Simulation summary

MACE-MPA-0+D3(BJ) (machine-learned potential) predicts that an ultrathin sheet of ordered SnMg0.75Cd0.25O2 (remark: doubtful: the cell and its end members may not have kept one structure) has a mixing enthalpy ΔH_mix with respect to SnCdO2 and SnMgO2 in the same 2D structure of -2.937 meV atom⁻¹.